1. tetragonal Fe23 O32 [No. 115]: r2SCAN+U density 4.92 g/cm³